[PET-OMat-S (machine-learned potential)] AuPd2In2 (I4mm): arithmetic mean of the Voigt and Reuss shear moduli = 17.27 GPa, VRH-averaged elastic modulus E = 48.58 GPa, elastic stiffness c11 = 97.78 GPa, elastic stiffness c12 = 95.12 GPa, elastic stiffness c13 = 62.67 GPa, elastic stiffness c33 = 148.3 GPa
[MACE-MPA-0 (machine-learned potential)] CoInCu4 (Pm): arithmetic mean of the Voigt and Reuss shear moduli = 29.33 GPa, VRH-averaged elastic modulus E = 81.32 GPa, ν (Hill average) = 0.386, polycrystalline longitudinal elastic wave velocity vl = 4.238 km s⁻¹, transverse elastic wave velocity in the polycrystal = 1.824 km s⁻¹, elastic Debye temperature θD = 258.1 K
[MACE-MPA-0 (machine-learned potential)] Al2S3 (aluminum sulfide) (I41md): arithmetic mean of the Voigt and Reuss shear moduli = 17.80 GPa, VRH-averaged elastic modulus E = 45.07 GPa, elastic stiffness c11 = 79.09 GPa, elastic stiffness c12 = 12.41 GPa, elastic stiffness c13 = 13.12 GPa, elastic stiffness c33 = 56.41 GPa
[PET-OMat-S (machine-learned potential)] Mn3Pt5 (P4/mmm) (remark: not the ground state): arithmetic mean of the Voigt and Reuss shear moduli = 64.65 GPa, VRH-averaged elastic modulus E = 170.8 GPa, elastic stiffness c11 = 273.1 GPa, elastic stiffness c12 = 87.75 GPa, elastic stiffness c13 = 126.3 GPa, elastic stiffness c33 = 207.7 GPa
[DFT-r2SCAN] BaRa2Sc3Si3H3 (R3): arithmetic mean of the Voigt and Reuss shear moduli = 18.89 GPa, VRH-averaged elastic modulus E = 48.65 GPa, elastic stiffness c11 = 81.11 GPa, elastic stiffness c12 = 46.36 GPa, elastic stiffness c13 = 24.80 GPa
[MACE-MPA-0 (machine-learned potential)] Ti2InN (R-3m): arithmetic mean of the Voigt and Reuss shear moduli = 73.46 GPa, VRH-averaged elastic modulus E = 187.2 GPa, elastic stiffness c11 = 251.8 GPa, elastic stiffness c12 = 85.21 GPa, elastic stiffness c13 = 69.31 GPa, elastic stiffness c33 = 293.2 GPa
[PET-OMAD-S (machine-learned potential)] Tl2S (thallium(I) sulfide) (P-3m1): arithmetic mean of the Voigt and Reuss shear moduli = 7.79 GPa, VRH-averaged elastic modulus E = 20.72 GPa, elastic stiffness c11 = 35.10 GPa, elastic stiffness c12 = 12.90 GPa, elastic stiffness c13 = 18.27 GPa, elastic stiffness c33 = 20.16 GPa
[MACE-MPA-0 (machine-learned potential)] Ru3Rh2Co2 (R-3m): arithmetic mean of the Voigt and Reuss shear moduli = 143.7 GPa, VRH-averaged elastic modulus E = 363.3 GPa, elastic stiffness c11 = 503.7 GPa, elastic stiffness c12 = 172.8 GPa, elastic stiffness c13 = 127.8 GPa, elastic stiffness c33 = 452.4 GPa
[PET-OMat-S (machine-learned potential)] MgZn4S2Se3 (R3m): arithmetic mean of the Voigt and Reuss shear moduli = 25.88 GPa, VRH-averaged elastic modulus E = 67.50 GPa, elastic stiffness c11 = 99.98 GPa, elastic stiffness c12 = 39.78 GPa, elastic stiffness c13 = 32.93 GPa, elastic stiffness c33 = 106.4 GPa
[DFT (LDA)] LaO2 (Fm-3m) (remark: doubtful: the cell is unstable against strain in DFT): arithmetic mean of the Voigt and Reuss shear moduli = 29.69 GPa, VRH-averaged elastic modulus E = 83.04 GPa, elastic stiffness c11 = 149.8 GPa, elastic stiffness c12 = 129.3 GPa, elastic stiffness c44 = 58.32 GPa, ν (Hill average) = 0.398
[PET-OMat-S (machine-learned potential)] Ni2PdSn2 (P3m1): arithmetic mean of the Voigt and Reuss shear moduli = 46.74 GPa, VRH-averaged elastic modulus E = 125.0 GPa, elastic stiffness c11 = 197.9 GPa, elastic stiffness c12 = 118.2 GPa, elastic stiffness c13 = 73.57 GPa, elastic stiffness c33 = 229.0 GPa
[DFT-r2SCAN] AgGaCl3Br (P1): arithmetic mean of the Voigt and Reuss shear moduli = 2.77 GPa, VRH-averaged elastic modulus E = 7.48 GPa, ν (Hill average) = 0.352, polycrystalline longitudinal elastic wave velocity vl = 1.895 km s⁻¹, transverse elastic wave velocity in the polycrystal = 0.905 km s⁻¹